r²SCAN+U predicts that Fe2Ga2VO8 in P21/m has a net magnetic moment of 0.0 μB per atom.